We ran r2SCAN meta-GGA on Br₂CuO₂Sr₂ in I4/mmm and found that its maximum local magnetic moment is 0.50 μ_B, its volume magnetization μ_0M is 0.00 T and its lowest energy among non-FM spin configurations, referenced to FM is -78 meV per magnetic atom.